DFT results

## ordered ZnSe₀.₃₇₅Te₀.₆₂₅ (Cm), neutral point defect V_Te (site 5 of 5), 32-atom cell
HSE06 results
calculated widest gap near the Fermi level: 1.128 eV
calculated gap between filled and empty levels: 1.128 eV

## TlHgInCl₆ (P312), neutral point defect Clᵢ, 27-atom cell
r²SCAN results
calculated widest gap near the Fermi level: 1.543 eV
calculated gap between filled and empty levels: 1.303 eV

## ordered Sr₀.₇₅Ca₀.₂₅SnO₃ (Pm)
PBEsol+D3(BJ) results
calculated widest gap near the Fermi level: 2.105 eV
calculated gap between filled and empty levels: 2.105 eV

## tetragonal zircon BiVO4 (I41/amd), Ni substituting for Bi, 1 in 8
PBEsol results
calculated widest gap near the Fermi level: 1.365 eV
calculated gap between filled and empty levels: 0.147 eV

## MgTiF6 (R-3)
optPBE-vdW results
calculated widest gap near the Fermi level: 4.654 eV
calculated gap between filled and empty levels: 4.654 eV

## magnesium metasilicate ilmenite, point defect Be_Si, 1 in 14
HISS results
calculated widest gap near the Fermi level: 6.226 eV
calculated gap between filled and empty levels: 1.539 eV
net spin moment of the cell: 2 μB
largest spin moment on one atom: 0.550 μB
observed: undoped MgSiO3 (enstatite, Pbca): band gap = 8.8 eV (300 K, normal-incidence specular reflectance)

## CuInTe2 (I-42d), Li substituting for In, 1 in 8
r²SCAN results
calculated widest gap near the Fermi level: 0.550 eV
calculated gap between filled and empty levels: 0.000 eV
observed: undoped CuInTe2 (chalcopyrite, I-42d): band gap = 0.95 eV (298 K)

## AgTaCl₆ (R-3), point defect Au_Ag, 1 in 4
HSE06 results
calculated widest gap near the Fermi level: 2.271 eV
calculated gap between filled and empty levels: 2.271 eV